{"formula": "KNaGdScS4", "sg": "P21/m", "xc": "r2SCAN meta-GGA", "remark": "the magnetic order is undecided", "largest atomic moment [μB]": 6.96, "magnetisation [T]": 0.44, "lead of parallel spins over the best other order [meV per magnetic atom]": -1}
{"formula": "triclinic Y3Cu8MgO16", "sg": "P1", "xc": "HSE06 hybrid DFT", "largest atomic moment [μB]": 0.70, "magnetisation [T]": 0.04, "lead of parallel spins over the best other order [meV per magnetic atom]": -2}